Compound  Symmetry  Case  Theory  Remark  E_form [eV]
TaNb₂Mo₂Si₁₀  Fmmm, orthorhombic  neutral vacancy on the Si sublattice (next to 2 Mo, 5 Si and 3 Ta), 45-atom cell, chemical potentials of the pure elements  vdW-DF3-opt1  doubtful: it includes the strain energy of another functional's geometry  3.1